{"compound": "SrYBS4", "space_group": "P21/m, monoclinic", "system": "neutral boron-site vacancy (V_B), 28-atom cell", "method": "r2SCAN+D3(BJ)-ATM", "net spin magnetic moment per cell [Bohr magnetons]": 0.925, "largest single-site spin moment (m_max) [Bohr magnetons]": 0.216}
{"compound": "AsSeCl", "system": "neutral chlorine-site vacancy (V_Cl) in a sheet, 36-atom cell", "method": "WC", "net spin magnetic moment per cell [Bohr magnetons]": 0.999, "largest single-site spin moment (m_max) [Bohr magnetons]": 0.073}
{"compound": "Rb2HgO2", "space_group": "I4/mmm, tetragonal", "system": "substitutional lithium impurity at the mercury site (Li_Hg), 1 in 9", "method": "PBEsol+D3(BJ)", "net spin magnetic moment per cell [Bohr magnetons]": 1, "largest single-site spin moment (m_max) [Bohr magnetons]": 0.392}
{"compound": "LiSr2Fe2N3", "space_group": "C2/c", "system": "In substituting for Fe, 1 in 8", "method": "TASK", "net spin magnetic moment per cell [Bohr magnetons]": 3, "largest single-site spin moment (m_max) [Bohr magnetons]": 3.296}
{"compound": "CsKCdPb", "space_group": "Ama2, orthorhombic", "system": "substitutional indium impurity at the lead site (In_Pb), 1 in 8", "method": "HISS", "net spin magnetic moment per cell [Bohr magnetons]": 1, "largest single-site spin moment (m_max) [Bohr magnetons]": 0.149}
{"compound": "ScTaO4", "space_group": "P2/m", "system": "neutral Sc vacancy, 24-atom cell", "method": "r2SCAN-L", "net spin magnetic moment per cell [Bohr magnetons]": 3, "largest single-site spin moment (m_max) [Bohr magnetons]": 0.343}
{"compound": "TiP2O6F2", "space_group": "P-3, trigonal", "system": "substitutional silicon impurity at the phosphorus site (Si_P), 1 in 6", "method": "LDA", "remark": "doubtful", "net spin magnetic moment per cell [Bohr magnetons]": 0.363, "largest single-site spin moment (m_max) [Bohr magnetons]": 0.021}
{"compound": "NaAlAsO4F", "space_group": "C2/c, monoclinic", "system": "neutral fluorine-site vacancy (V_F), 32-atom cell", "method": "r2SCAN", "net spin magnetic moment per cell [Bohr magnetons]": 1, "largest single-site spin moment (m_max) [Bohr magnetons]": 0.061}
{"compound": "CuNO3", "space_group": "R-3c", "system": "Si substituting for N, 1 in 8", "method": "r2SCAN", "net spin magnetic moment per cell [Bohr magnetons]": 1, "largest single-site spin moment (m_max) [Bohr magnetons]": 0.178}
{"compound": "AgNb3O8", "space_group": "Cm, monoclinic", "system": "substitutional phosphorus impurity at the oxygen site (P_O) (site 7 of 8), 1 in 24", "method": "PBEsol", "net spin magnetic moment per cell [Bohr magnetons]": 1, "largest single-site spin moment (m_max) [Bohr magnetons]": 0.232}
{"compound": "Cd2Zn4S3Se3", "space_group": "P3m1, trigonal", "system": "neutral zinc self-interstitial (Zn_i), 48-atom cell", "method": "DSH", "remark": "doubtful", "net spin magnetic moment per cell [Bohr magnetons]": 0.500, "largest single-site spin moment (m_max) [Bohr magnetons]": 0.138}
{"compound": "Y3TaO7", "space_group": "Cmcm, orthorhombic", "system": "substitutional hafnium impurity at the tantalum site (Hf_Ta), 1 in 4", "method": "PBEsol", "remark": "doubtful", "net spin magnetic moment per cell [Bohr magnetons]": 0.126, "largest single-site spin moment (m_max) [Bohr magnetons]": 0.079}
{"compound": "Pt3Al", "space_group": "I4/mcm, tetragonal", "system": "substitutional iron impurity at the aluminum site (Fe_Al), 1 in 8", "method": "PBEsol", "remark": "doubtful", "net spin magnetic moment per cell [Bohr magnetons]": 4.74}
{"compound": "LiVSe2", "space_group": "R3m, rhombohedral", "system": "substitutional magnesium impurity at the vanadium site (Mg_V), 1 in 7", "method": "r2SCAN+rVV10", "net spin magnetic moment per cell [Bohr magnetons]": 11, "largest single-site spin moment (m_max) [Bohr magnetons]": 1.919}
{"compound": "2H-YCuO2", "space_group": "P63/mmc, hexagonal", "system": "substitutional phosphorus impurity at the copper site (P_Cu), 1 in 8", "method": "r2SCAN+rVV10", "net spin magnetic moment per cell [Bohr magnetons]": 2, "largest single-site spin moment (m_max) [Bohr magnetons]": 0.480}
{"compound": "MnAuO3", "space_group": "P-1", "system": "H substituting for O (next to 1 Au and 2 Mn), 1 in 18", "method": "r2SCAN+rVV10", "remark": "not the ground state", "net spin magnetic moment per cell [Bohr magnetons]": 25, "largest single-site spin moment (m_max) [Bohr magnetons]": 3.952}